Computed values

When triclinic ordered In0.5Ga0.5Te0.5S2.5 (P1) is calculated with TPSSh (remark: doubtful: it includes the strain energy of another functional's geometry), the energy relative to the composition-weighted average of In2TeS5 and Ga2TeS5 in their P1 forms is 1.712 meV atom⁻¹.